Computed values

With DFT-PBE, we obtain for the (0001) surface of PrH3O3 [P63/m] (7.5 Å film) a surface formation energy of 0.5 J/m2.

Calculations on a (0001)-oriented hcp Ni surface [P63/mmc] (8.0 Å slab) with WC yield a total magnetic moment per atom of 0.7 μ_B/atom.